First-principles data

Compound & Space group & System & Functional & Result \\
\hline
monoclinic SnSi₇C₈ & Cm, #8 & uniaxially strained by -3% along [001] & DFT (LDA) & hole conductivity effective mass (directional harmonic mean) 2.125 m_e \\
monoclinic lanthanum tantalate & - & uniaxially strained by -0.75% along [100] & DFT (PBEsol) & calculated min. direct gap 3.536 eV \\
CoCuAl2 & P4/mmm & - & DFT (PBEsol) & near-Fermi-level density of states (DOS, window half-width ≈ 0.2 eV) 0.484 states/eV per atom; average vF 4.419 10⁵ m/s \\
monoclinic SnSi₄CGe₄ & Cm, #8 & +1.6% biaxial (001) strain at constant perpendicular cell length & DFT (LDA) & near-Fermi-level density of states (DOS, window half-width ≈ 0.2 eV) 0.080 states/eV per atom \\